DFT results

With optB88-vdW//r2SCAN+rVV10, we obtain for the reaction Ru(tmm)(CO)3 → Ru(tmm)(CO)2* + CO (Ru(tmm)(CO)3 = tricarbonyl(trimethylenemethane)ruthenium) on β-Si₃N₄(0001) with 6.0 Si-H/nm² and 6.0 NH/nm² (surface cell area 1.50 nm²) (remark: not checked against measurements) a ΔE_rxn (separated reactants → separated products) of 0.94 eV.
With transition-state theory on rev-vdW-DF2//r2SCAN+rVV10, we obtain for the reaction [C2H5O]* + HfCl4 → Cl* + [C2H5O]HfCl3 at a full inhibitor layer of ethanol (bound by EtOH + OH* → C2H5O* + H2O; 3.4 per nm²), less one molecule per cell, on a-MoO₃ surface (4.1 OH nm⁻²) representing the native oxide of molybdenum (1.46 nm² slab cell, gas phase at 10 Pa) (remark: not checked against measurements; in the adsorbed product the ligand only bridges to the surface; no saddle was found; one patch of a glass that a learned potential made; other bonds change too; the product can fall back, so it assumes a further step that takes 1 s; the products lie above the transition state; with estimated vibrations) a log10 of net reaction events per site per second at 150 °C, disregarding competing reactions of 2.2, a log10 of net reaction events per site per second at 250 °C, disregarding competing reactions of 4.0 and a log10 of net reaction events per site per second at 350 °C, disregarding competing reactions of 4.0.
With transition-state theory on rev-vdW-DF2//r2SCAN+rVV10, we obtain for the reaction Ru(acac)3 → Ru(acac)2* + acac* (Ru(acac)3 = tris(acetylacetonato)ruthenium) at a full inhibitor layer of bis(dimethylamino)dimethylsilane (bound by SiMe2(NMe2)2 → SiC6H17N2* + ½ H2; 1.9 per nm²), less one molecule per cell, on Ru(0001) (clean surface) (1.57 nm² slab cell, gas phase at 10 Pa) (remark: not checked against measurements; from a constrained structure, not a true saddle; the top may be a constrained point on the way into the layer; with estimated vibrations) a log k (base 10, k in s⁻¹) for the surface reaction from the adsorbed state at 250 °C of -5.5.
With HSE06-D3(BJ)//r2SCAN+rVV10, we obtain for trichloro(cyclopentadienyl)hafnium adsorbed on a full inhibitor layer of acetylacetone (enol) (bound by Hacac + OH* → C5H7O2* + H2O; 3.3 per nm²) on amorphous HfO₂ surface with an OH density of 6.7 nm⁻² (surface cell area 1.19 nm²) (remark: not checked against measurements; one patch of a glass that a learned potential made) a ΔE_ads for the molecularly adsorbed state (negative = stable) of -0.71 eV.
Calculations on the reaction MoCl5 → MoCl4* + Cl* at a full inhibitor layer of isopropanol (bound by iPrOH → C3H7O* + ½ H2; 5.0 per nm²) on bare TiN(100) (1.78 nm² cell) with r2SCAN+rVV10 (remark: not checked against measurements; from a constrained structure, not a true saddle; the adsorbed precursor is ionized, so this holds only at about one per cell) yield an activation barrier from the adsorbed state of 0.17 eV.
With rev-vdW-DF2//r2SCAN+rVV10, we obtain for the reaction Ru(tmm)(CO)3 → Ru(tmm)(CO)2* + CO* (Ru(tmm)(CO)3 = tricarbonyl(trimethylenemethane)ruthenium) on Mo(110) with a (2×1) array of threefold-coordinated O adatoms at a coverage of 0.5 ML (surface cell area 1.12 nm²) (remark: not checked against measurements) a ΔE_rxn (separated reactants → adsorbed products) of -0.91 eV.
Calculations on the reaction [C6H6N]* + SiH3(NSi2H6) → NSi2H6* + [C6H6N]SiH3 at a full inhibitor layer of aniline (bound by aniline → C6H6N* + ½ H2; 5.4 per nm²) on Cu(111) (clean surface) (1.48 nm² slab cell, gas phase at 10 Pa) with transition-state theory on r2SCAN+rVV10 (remark: not checked against measurements; a surface atom is drawn up, over an unknown barrier; an inhibitor lifts off the surface, over an unknown barrier; from a constrained structure, not a true saddle; with estimated vibrations) yield an Arrhenius activation energy referenced to the adsorbed state at 250 °C of 2.76 eV, a log10 of the forward prefactor in s⁻¹ at 250 °C, with the adsorbed state as the initial state of 10.0, a log k (base 10, k in s⁻¹) for the surface reaction from the adsorbed state at 250 °C of -16.7 and a log10 of the reactive sticking coefficient at 250 °C of -30.8.
Calculations on MoCl5 adsorbed on a full inhibitor layer of butanethiol (bound by BuSH → C4H9S* + H*; 4.4 per nm²) on adsorbate-free (010) face of NiSi (Miller indices referred to the Pnma cell with b shortest) (surface cell area 1.13 nm²) with rev-vdW-DF2//r2SCAN+rVV10 (remark: not checked against measurements; the adsorbed precursor is ionized, so this holds only at about one per cell; the slab has a lower form) yield a ΔE_ads for the molecularly adsorbed state (negative = stable) of -1.30 eV.
Calculations on the reaction Al(iBu)3 → C12H26Al* + H* (by C-H scission; Al(iBu)3 = triisobutylaluminium) at a full inhibitor layer of (dimethylamino)trimethylsilane (bound by SiMe3(NMe2) → SiC5H14N* + ½ H2; 2.0 per nm²) on W(110) (clean surface) (1.48 nm² slab cell, gas phase at 10 Pa) with transition-state theory on optB88-vdW//r2SCAN+rVV10 (remark: not checked against measurements; the inhibitors move aside, over an unknown barrier; with estimated vibrations) yield an Arrhenius activation energy referenced to the adsorbed state at 250 °C of 1.41 eV, a log k (base 10, k in s⁻¹) for the surface reaction from the adsorbed state at 250 °C of -1.8, a log10 of the reverse rate constant in s⁻¹ at 250 °C of 2.9 and a log10 of the reactive sticking coefficient at 250 °C of -12.2.
With r2SCAN+rVV10, we obtain for H2 adsorbed on a full inhibitor layer of ethanol (bound by EtOH + OH* → C2H5O* + H2O; 4.5 per nm²) on hydroxylated m-ZrO₂(1̄11) slab carrying 4.5 bridging OH per nm² (surface cell area 1.33 nm²) (remark: this method missed its lab check on layers' densities and losses) a ΔE_ads for the molecularly adsorbed state (negative = stable) of -0.12 eV.
With ωB97M-V//r2SCAN+rVV10, we obtain for the reaction Ge-H* + Si3H8 → Ge-SiH(SiH3)2* + H2 on H-terminated Si₀.₅Ge₀.₅(100)-(2×1) (one H per dimer atom) (surface cell area 1.22 nm²) (remark: r2SCAN+rVV10 missed its lab check on barriers; one random arrangement of the alloy) an activation barrier from the adsorbed state of 2.22 eV and a ΔE‡ relative to the separated reactants of 1.59 eV.
Calculations on the reaction Mo(cht)(CO)3 → Mo(cht)(CO)2* + CO* (Mo(cht)(CO)3 = tricarbonyl(cycloheptatriene)molybdenum) on bare cubic TaN(100), distorted (1.54 nm² cell) with r2SCAN+rVV10 (remark: this method missed its lab check on barriers; a structure isn't fully relaxed; the ideal slab's distortion is peculiar to this cell) yield a ΔE‡ relative to the separated reactants of -2.15 eV.